DFT results

Crystal; Symmetry; Case; Functional; Result
Tl₂SrPbI₆; #12; -; PBEsol; "hole effective mass (harmonic mean over directions) 1.286 mₑ; frequency of the highest optical mode at Γ in the computed cell 131.7 cm^-1; alloy formation enthalpy from the Cmcm parent compounds TlPbI₃ and TlSrI₃ 1.292 meV atom⁻¹"
YInSSe₂; #160; two-dimensional structure, 2 ML; PBE+D3(BJ); hole effective mass (harmonic mean over directions) 0.569 mₑ